formula	space group	case	functional	remark	result
CuBr surface with (110) orientation	-	reaction Cu(NH3)2* + Br* → Cu vacancy + CuBr(NH3)2(g) at a top Cu atom (originally bonded to 3 Br), 1.78 nm² cell	ωB97M-V//r2SCAN+rVV10	not checked against measurements; a state is an ion pair, not a neutral adsorbed molecule; the whole slab distorted, so it may not be the real surface	desorption energy of the volatile etch product 2.19 eV
m-zirconium oxide	-	N substituting for O complexed with Ti substituting for Zr (NO–TiZr), charge +4, at a 3-fold site of O, C1 symmetry	RPBE at r2SCAN's lattice	-	average distance between the defect N atom and 2 neighboring O atoms 1.371 Å
monoclinic gallia	-	Pd substituting for Ga (PdGa), octahedral Ga site, charge +1, no free-carrier scattering, 1e20 defects/cm³, axes b < c < a	PBEsol (partly with r2SCAN force constants) + T-matrix and Boltzmann transport	the same calculation in r2SCAN missed its lab check on dopants that give free carriers; the defect's scattering is probably a little low	lattice contribution to the thermal conductivity parallel to a at 300 K 12.1 W/(m·K); lattice thermal conductivity along the b axis at 300 K 20.0 W/(m·K); lattice thermal conductivity perpendicular to the ab plane at 300 K 15.9 W/(m·K)
the reaction TiF4* → TiF3* + F* on Si-terminated C54-TiSi2(111) precovered with 3.7 N(CH3)2 per nm²	-	1.36 nm² cell	optB88-vdW//rev-vdW-DF2	the same calculation in rev-vdW-DF2 missed its lab check on clean surfaces' barriers; the saddle has no imaginary mode on a rigid slab; the surface itself rearranges; the layer rearranges into a higher form than its reference, and a lower one may exist	activation barrier relative to the adsorbed reactant 0.32 eV; E_TS − E(gas-phase reactant) -0.19 eV; transition-state energy relative to that on the clean surface, both referenced to the gas phase 0.00 eV
step from cyclo[CCH₂CH₂CHCHCH₂CHCH]* and O* (initial state) to cyclo[CCH₂CH₂CHCCH₂CHCH]* and OH* (final state) on the Rh(100) facet	-	-	rev-vdW-DF2	not checked against measurements	Δ_rE for separately adsorbed species -0.26 eV
interstitial F in amorphous In-Ga oxide (In:Ga = 1:2)	-	charge -1, as a fluoride ion, with F bonded to Ga at 1.98 Å, In at 2.17 Å, In at 2.29 Å	r²SCAN	a learned potential made the glass	harmonic wavenumber of the highest localised defect vibration (host immobilised) 440 cm-1; QTAIM charge of that F atom -0.80 e
cubic yttrium(III) oxide	-	oxygen–yttrium divacancy (VO–VY), charge -2, spin 1/2, on the Y site with 6 O at a mean 2.28 Å, about C1 symmetry, nucleus: Y with 5 O at 2.20 to 2.35 Å, with the most spin	DD-PBE0 on HSE06 geometries	hardly checked against measurements for such a metal; the orbital term is left out, and may be large; the isotropic part lacks core polarization	A_iso(⁸⁹Y) -98.0 MHz; anisotropic ⁸⁹Y hyperfine parameter b (A∥ = a + 2b) -5.41 MHz
hafnium zirconate	Pc	Mg substituting for Hf complexed with Sr substituting for Hf (MgHf–SrHf), polar orthorhombic phase, Hf and Zr in alternate (001) planes, charge -1, spin 1/2, about C1 symmetry, nucleus: Mg with 7 O at 1.92 to 2.31 Å, part of the defect, 2.13 Å from the atom with the most spin	r2SCAN on HSE06 geometries	this charge is never the stable one; the isotropic part lacks core polarization	isotropic HFCC of magnesium-25 2.04 MHz; b(²⁵Mg) = (A∥ − a)/2 -0.21 MHz
MFM capacitor at V = 0 (film: Pca21 Hf₀.₅Zr₀.₅O₂ (001), both electrodes: TiN (111) with Ti termination)	-	8 cation planes thick, ordered alloy, rock-salt TiN strained to fit the film, abrupt single-domain model, polarization counted from cubic fluorite, with 1/2 N added for each outermost cation at its top interface, at the top electrode	TASK on r2SCAN+rVV10 geometries	the same calculation in r2SCAN+rVV10 missed its lab check; a band edge is near the Fermi level in r2SCAN+rVV10, so carriers may spill into the film; electrons in the film probably pin an interface's barrier; includes any change in the interface's bonding	change in the interfacial barrier E_C − E_F on ferroelectric switching (P away from minus toward the electrode) 1.20 eV
amorphous Ga-Zn oxide (Ga:Zn = 1:5)	-	17 O atoms (those within 4 Å of the defect) at an O vacancy with one H 2.3 Å away (charge -1; as H on metal; the missing O was bonded to 1 Ga and 3 Zn; the metals nearest to the vacant site are Zn at 1.3 Å, Ga at 1.5 Å, Zn at 2.0 Å, Zn at 2.4 Å and Zn at 3.5 Å)	r²SCAN	not checked against measurements; a learned potential made the glass; metals trap two of the electrons, and in HSE06 such forms are almost never as stable as charge +1; without the cell's charged background, about 0.2 eV higher per unit of positive charge	average initial-state O 1s core-level binding energy shift relative to the same atoms in the defect-free structure 0.02 eV
gaseous SrCl	-	name: strontium monochloride	binary-encounter-Bethe (BEB) theory on G0W0 levels//ωB97X-D3(BJ)	not checked against measurements	total ionisation cross section σ_ion for 50 eV electrons 9.35 Å²; total ionisation cross section σ_ion for 70 eV electrons 8.79 Å²; total ionisation cross section σ_ion for 100 eV electrons 7.78 Å²; total ionisation cross section σ_ion for 200 eV electrons 5.45 Å²; total ionisation cross section σ_ion for 500 eV electrons 2.91 Å²; total ionisation cross section σ_ion for 1000 eV electrons 1.70 Å²
rutile titania	P4₂/mnm	Rh substituting for Ti (RhTi), net spin 3 μB at charge +2 and 2 μB at charge +1	HSE06	depends on the cell's size	mass-weighted displacement ΔQ between charge states +2 and +1 4.07 amu^½ Å; largest atom displacement on changing charge state, +2/+1 0.18 Å
H_i in a-InGaZnO₄ (quench rate 3 K/ps)	-	168-atom sample no. 6, Fermi level at the conduction band minimum, against ½H2	HISS	a learned potential made the glass; not checked against measurements	ΔE_f of the most stable configuration among the sites, q = +1 -1.17 eV
a single Co adatom on Ir(111) with a quarter monolayer of Cl	-	-	GGA-PBEsol	the same calculation in r2SCAN+rVV10 missed its lab check on metal adatoms; the added element's arrangement is assumed	adsorption energy referenced to the isolated gas-phase atom (negative if bound) -5.505 eV
monoclinic HfO₂(001) film with Ti₃AlC(001) top and bottom electrodes	-	added O atom (bonded to 1 Al at 1.86 Å and 2 Hf at 2.02 to 2.20 Å; 1.9 Å into the monoclinic HfO2(001) from the electrode's outer plane) at interstitial O (1.9 Å into the monoclinic HfO2(001) from the electrode's outer plane) in a stack	r2SCAN ΔSCF	atoms' shifts narrowly missed their lab check; one small model of the interface; the stack's own moments are left out; the oxide's binding energies are probably too high	O 1s BE (vs. E_F, calibrated to one measured line) 530.90 eV
H/Si₀.₅Ge₀.₅(100)-(2×1) with 1 H on every dimer atom	-	reaction Si-H* + Sn(NMe2)4 → Si-Sn(NMe2)3* + HNMe2 (ligand exchange on a hydrogen-ended surface), 1.22 nm² cell	rev-vdW-DF2//r2SCAN+rVV10	not checked against measurements; one random arrangement of the alloy; the saddle may be that of another motion	E_a (relative to the adsorbed state) 0.38 eV; relative energy of the transition state (zero = separated reactants) -0.21 eV; activation energy of the reverse reaction starting from the adsorbed products 0.50 eV